Simulation summary

Task: estimate the PET-OMat-S (machine-learned potential) result for Ir₂B₃ (space group #194).
Answer: lowest ω_opt(Γ) (< 0 if imaginary) 69.13 cm-1

Q: What does SevenNet-0 (machine-learned potential) give for MgAuBiTe₃ (space group #11)?
A: The G_VRH is 11.17 GPa, the E_VRH is 29.28 GPa, the VRH Poisson's ratio is 0.311, the polycrystalline P-wave velocity is 2.358 km s⁻¹, the polycrystalline transverse sound velocity is 1.236 km s⁻¹ and the ΘD (elastic) is 131.3 K.